Pt$_{5}$Zn (C2/m, monoclinic) by DFT-HSE06 → heat of formation -0.30 eV per atom